First-principles data

When the reaction Ru(tmm)(CO)3 → Ru(tmm)(CO)2* + CO* (Ru(tmm)(CO)3 = tricarbonyl(trimethylenemethane)ruthenium) at a full inhibitor layer of butylamine (bound by BuNH2 → C4H10N* + ½ H2; 6.1 per nm²), less one molecule per cell, on bare Cu(111) slab (1.48 nm² cell, gas at 10 Pa) is calculated with transition-state theory on r2SCAN+rVV10 (remark: not checked against measurements; an unconfirmed saddle; the product can fall back, so it assumes a further step that takes 1 s; with estimated vibrations), the log10 of net reaction events per site per second at 150 °C, disregarding competing reactions is -36.3, the log10 of net reaction events per site per second at 250 °C, disregarding competing reactions is -31.9 and the log10 of net reaction events per site per second at 350 °C, disregarding competing reactions is -28.9.
We ran rev-vdW-DF2 on an ordered monolayer of the phosphonic acid C12H27O3P (R-PO(OH)2 → RPO3* + H2, R = dodecyl) on clean (100) facet of TiN (3.2 molecules per nm², 2 per cell) (remark: this kind of calculation missed its lab check; such tilts were far too large) and found that its avg. tail tilt vs. surface normal is 54.5 deg.
We ran HSE on B on Si's site next to interstitial H in alpha-quartz SiO2 (space group P3221) (charge +1, spin 1/2, about C1 symmetry, nucleus: O with 1 B at 1.41 Å and 1 Si at 1.65 Å, 2.24 Å from the atom with the most spin) (remark: HSE06, which gave the structure, may spread the hole too far) and found that its smallest-magnitude principal value of the ¹⁷O hyperfine tensor is 28.6 MHz, its ¹⁷O principal hyperfine coupling constant (middle by magnitude) is 29.1 MHz, its ¹⁷O A-tensor eigenvalue of largest magnitude is -129 MHz and its core-polarization contribution to the ¹⁷O isotropic hyperfine coupling constant is 44.2 MHz.
We ran HSE06 on r2SCAN geometries on an O atom (bonded to 1 In and 2 Ga at 1.86 to 2.09 Å) in a-InGaZnO$_{4}$ obtained at a quenching rate of 270 K ps⁻¹ (defect-free, quenched sample 3) (remark: such values missed their lab check; a learned potential made the glass) and found that its ¹⁷O quadrupolar coupling constant C_Q is 5.84 MHz.
We ran r2SCAN+rVV10 on layered hexagonal (held flat) GaN with Be on 6.25% of the cation sites and compensating vacancies on 2.08% of the N sites (stress-free, one quasi-random Ga45Be3N47 cell) (remark: not checked against measurements) and found that its relative energy (wurtzite phase = 0) is 445.9 meV per formula unit.
When the aqueous conversion of [Co(SO4)(OH)(H2O)4]⁻ (octahedral, quartet, ligand bound by 1 sulfuryl O) to [Co(SO4)(OH)(H2O)3]⁻ (trigonal bipyramidal, quartet, ligand bound by 1 sulfuryl O) (balanced by liquid water; ligand, in any protonation state: sulfate) is calculated with r2SCAN-D4/SMD//B3LYP-D4 with no outer waters (remark: not checked against measurements), the ΔG°(25 °C) is 2.8 kJ mol⁻¹.
We ran r2SCAN+rVV10 on a free-standing (001) film of 6 cation layers cut from α-PbO2-type (Pbcn) TiO2 (indexed on a 4.5 × 5.5 × 4.9 Å cell, bare) (remark: not checked against measurements; the k-mesh can miss a band edge) and found that its E$_{vac}$ − E$_{VBM}$ averaged over both surfaces is 7.28 eV, its depth of the conduction band minimum below the vacuum level, averaged over both faces is 4.36 eV and its calculated band gap E$_{g}$ (counting any surface states) is 2.92 eV.
When (Ta, N) co-substituted perovskite SrTiO$_{3}$ (1 Ta on Ti sites and 1 N on O sites per 8 formula units) (lowest arrangement found, stress-free, space group P1, pseudocubic axes a ≤ b ≤ c) is calculated with GGA-PBEsol (remark: the same calculation in PBEsol on the r2SCAN+rVV10 structure missed its lab check), the ion-clamped dielectric constant in the a direction is 6.15, the clamped-ion permittivity along the b axis is 6.11 and the clamped-ion dielectric constant in the c direction is 6.45.
We ran LAK on r2SCAN geometries on an O atom (bonded to 3 In; 3.94 Å from the defect) at interstitial H (charge +1; as a hydroxyl; nearest metals Zn at 2.2 Å, In at 2.5 Å, In at 2.6 Å, In at 2.7 Å and In at 2.9 Å) in non-crystalline In–Ga–Zn oxide with [In]:[Ga]:[Zn] = 10:1:1 (remark: such values missed their lab check; a learned potential made the glass) and found that its ¹⁷O quadrupolar coupling constant C_Q is -2.82 MHz.
When Ce replacing Mg ($\mathrm{Ce_{Mg}}$) in MgO (charge +2, no free-carrier scattering, 1e20 defects/cm³) is calculated with r2SCAN + T-matrix and Boltzmann transport (remark: this method missed its lab check on dopants that give free carriers; the defect's scattering is probably a little low), the average phonon-defect scattering rate at 2 THz is 2.9 ns⁻¹, the average phonon-defect scattering rate at 3 THz is 32 ns⁻¹, the average phonon-defect scattering rate at 4 THz is 390 ns⁻¹, the average phonon-defect scattering rate at 6 THz is 120 ns⁻¹, the average phonon-defect scattering rate at 8 THz is 150 ns⁻¹ and the average phonon-defect scattering rate at 12 THz is 230 ns⁻¹.
We ran RPBE//rev-vdW-DF2 on adsorbed F atom on Si-terminated t-WSi$_{2}$(112) (remark: the same calculation in rev-vdW-DF2 missed its lab check) and found that its binding energy to the surface (negative if bound) is -5.26 eV and its formation energy relative to HF(g) and H$_{2}$(g) is -1.58 eV.
We ran RPBE ΔSCF on r2SCAN+rVV10 geometries on a surface Mo atom (bonded to 10 Mo, and to O of the adsorbate; level with the adsorbate-free surface's top heavy atom; one of 2 alike) beside reacted MeOH (split into CH3O (on Mo) and H (on Mo)) on bare Mo(110) (coverage 0.89 per nm²) (remark: other products may be lower) and found that its Fermi-referenced Mo 3d5/2 XPS binding energy calibrated to a single measured peak is 227.80 eV and its Mo 3d5/2 chemical shift referenced to the substrate's own Mo 3d5/2 line is -0.10 eV.
When aluminum-on-gold-site plus gold monovacancy pair in AuAl (space group P2$_{1}$/m, No. 11) (cell with β = 92°) is calculated with r2SCAN + transition-state theory with r2SCAN vibrations (remark: this method missed its lab check on diffusion in compounds; a lower path may exist; the path runs obliquely to this direction), the log₁₀(D$_{def}$/(cm² s⁻¹)) at 300 °C across (100) is -13.5.
We ran ωB97M-V//ωB97X-D3(BJ) on the gas-phase fragmentation reaction [Si(SiH$_{3}$)F]⁺ → [SiH$_{3}$]⁺ + SiF (remark: not checked against measurements) and found that its 0 K dissociation energy is 2.22 eV.
When the TiSi(210) surface reaction SiH$_{3}$N(CH$_{3}$)$_{2}$* → SiH$_{2}$N(CH$_{3}$)$_{2}$* + H* (Si-terminated slab, cell edges b < c < a) is calculated with rev-vdW-DF2, the Si-H bond length in the transition state (breaking bond) is 2.01 angstrom, the magnitude of the TS imaginary frequency with the slab atoms held fixed is 501 cm^-1, the total net Bader charge of the adsorbed species in the TS geometry is -0.68 e and the ZPVE correction to the forward barrier height is -0.08 eV.
When glide by [0001] on the (10-10) slip plane of ZnS (space group P6$_{3}$mc, No. 186) (between atomic planes 2.20 Å apart) is calculated with r²SCAN (remark: not checked against measurements; a relaxation didn't converge; the crystal came apart on this path, so it's no barrier to slip), the unstable stacking-fault energy, relaxed only along the normal is 1457 mJ/m², the position of the unstable stacking fault as a fraction of the slip vector (normal relaxation only) is 0.5 and the maximum restoring stress, relaxation along the plane normal only is 11.66 GPa.
We ran ωB97X-D3(BJ) on gaseous CdI2⁺ (doublet, cation of: cadmium diiodide) and found that its minimum center–ligand bond length r(Cd–I) is 2.514 angstrom, its maximum Cd–I distance (central atom to ligand) is 2.719 angstrom and its I–Cd–I angle is 180 deg.
When the reaction tmeda* → CH3N(CH3)CH2CHN(CH3)CH3* + H* on Al/Ni-terminated NiAl(110) (tmeda: tetramethylethylenediamine) is calculated with harmonic transition-state theory on r2SCAN+rVV10//rev-vdW-DF2 (remark: the same calculation in rev-vdW-DF2 missed its lab check on barriers), the 200 °C forward rate constant, log10(k/s⁻¹) is 2.6, the 300 °C forward rate constant, log10(k/s⁻¹) is 4.5, the 400 °C forward rate constant, log10(k/s⁻¹) is 5.8, the common logarithm of the rate constant of the back reaction in s⁻¹ per site, at 300 °C and unit coverages is 4.2 and the log₁₀ of the surface reaction probability per collision from the gas phase at 300 °C is -1.5.
We ran B2GP-PLYP-D3(BJ)//ωB97X-D3(BJ) on the gas-phase ion-pair formation e⁻ + Ga(allyl)2 → Ga(allyl)⁺ + allyl⁻ + e⁻ (remark: not checked against measurements) and found that its thermochemical threshold at 0 K is 7.43 eV.
When the gas-phase ion-pair formation e⁻ + CuCp(PH3) → CuCp⁻ + PH3⁺ + e⁻ is calculated with B2GP-PLYP-D3(BJ)//ωB97X-D3(BJ) (remark: not checked against measurements; a structure keeps a stray imaginary mode), the thermochemical threshold at 0 K is 10.85 eV.
When the gas-phase dissociative electron attachment e⁻ + nPrNH2 → C2H5⁻ + CH2NH2 (parent molecule: propylamine) is calculated with ωB97M-V//ωB97X-D3(BJ) (remark: not checked against measurements), the thermochemical threshold at 0 K is 3.64 eV.
We ran LAK on r2SCAN geometries on an O atom (bonded to 2 In and 1 Ga at 1.83 to 2.10 Å) in non-crystalline In–Ga–Zn oxide with [In]:[Ga]:[Zn] = 3:1:1 (defect-free, quenched sample 3) (remark: such values missed their lab check; a learned potential made the glass) and found that its ¹⁷O quadrupolar coupling constant C_Q is 3.77 MHz.
When a Mo atom (in Cl4Mo; bonded to 4 Cl, and to 2 W of the surface) of the adsorbed product of the step MoCl5 → MoCl4* + Cl* on W(110) (clean surface) (coverage 0.88 per nm²) is calculated with RPBE ΔSCF on r2SCAN+rVV10 geometries (remark: its lab check passed, but had no case like this; its calibration, in a metal, may not carry over; the product may have lower forms; less sure for a transition metal in a compound), the Fermi-referenced Mo 3d5/2 XPS binding energy calibrated to a single measured peak is 227.78 eV.
When single Mn atom on Se-deficient freestanding monolayer 1T-PtSe$_{2}$, with a closest pair of Se atoms removed from the top and bottom surfaces is calculated with RPBE on r2SCAN+rVV10 geometries (remark: not checked against measurements; leaving the opening costs more), the penetration barrier through the sheet from the landing site is 0.51 eV.
When Ru(tmm) adsorbed on Ru(10-15) (tmm: trimethylenemethane) is calculated with RPBE//rev-vdW-DF2 (remark: the same calculation in rev-vdW-DF2 missed its lab check), the E$_{form}$ (ref. Ru(s), CH$_{4}$(g), H$_{2}$(g)) is 3.79 eV.
We ran GGA-PBEsol on the band of the Si-B stretch of BH2 bonded to two Si (mixed with the motion of the slab's own bonds; the lower in wavenumber of 2 such; one mode per cell) at the reacting site after the step BH3(g) + H* → BH2* + H2(g) (at a surface Si atom) on hydrogen-covered 2×1 silicon (001) surface (2.4 nm² cell) (remark: not checked against measurements; the product may have lower forms; rough, from few k-points) and found that its infrared band strength per cell, summed over the two in-plane axes is 27 km/mol.
We ran rev-vdW-DF2 on an adlayer of acac on Al-terminated θ-CuAl2(001) (1.46 nm² cell, acac: acetylacetonate) (remark: the surface itself rearranges; lies above a mixture of thinner and denser layers in rev-vdW-DF2) and found that its electron work function at a surface coverage of 2.1 nm⁻² is 3.48 eV and its mean Bader charge per adsorbate at 2.1 per nm² is -2.55 e.
When an O atom (bonded to 1 In, 1 Ga and 1 Zn; 2.84 Å from the defect) at an O vacancy holding one H (charge +1; as H on metal; the missing O was bonded to 2 Ga and 1 Zn; nearest metals Zn at 1.9 Å, Ga at 1.9 Å, Ga at 1.9 Å, Ga at 3.2 Å and Ga at 3.4 Å) in non-crystalline In–Ga–Zn oxide with [In]:[Ga]:[Zn] = 1:1:4 is calculated with r²SCAN (remark: such values missed their lab check; a learned potential made the glass), the ¹⁷O quadrupolar coupling constant C_Q is 5.34 MHz and the EFG asymmetry parameter η is 0.24.
We ran r2SCAN-D4//ωB97X-D3(BJ) on ion-pair dissociation of gaseous Si(SiCl$_{3}$) into Si⁺ and SiCl$_{3}$⁻ by electron impact (remark: not checked against measurements) and found that its thermochemical threshold at 0 K is 8.31 eV.
When solid C2H10BN (SMILES [BH3-][NH+](C)C) (molecular crystal, space group P21/c, 4 formula units per primitive cell) is calculated with r2SCAN-D4//rev-vdW-DF2 (remark: the same calculation in rev-vdW-DF2 missed its lab check on differences between like compounds; melting and decomposition are ignored), the decadic logarithm of the saturation pressure p$_{sat}$ in Pa at 25 °C is 1.4, the decadic logarithm of the saturation pressure p$_{sat}$ in Pa at 75 °C is 3.2, the decadic logarithm of the saturation pressure p$_{sat}$ in Pa at 125 °C is 4.5 and the T$_{sub}$ at a vapor pressure of 1 Torr is 318 K.
We ran r2SCAN+rVV10 on one HCl molecule in sp²-bonded amorphous BN (at one cell's lowest site, centred 3.25 Å from the nearest atom of the undisturbed glass, closest contact H to N 2.16 Å, at rest) (remark: the glass is a bond-switching model; for the intact gas, which may also react with the glass) and found that its net charge of the molecule from Bader analysis is -0.03 e, its intramolecular bond distance is 1.308 angstrom, its maximum displacement d$_{max}$ of any glass atom is 0.07 angstrom and its glass strain energy is 0.03 eV.
When a free-standing 0.58 nm diameter [010] nanowire of IrSi (space group Pnma) (6 atoms per repeat, as Ir3Si3) is calculated with RPBE on rescaled r2SCAN geometries (remark: its moments gain little, and may vanish with more k-points), the density of states at the Fermi level is 0.416 states/(eV atom).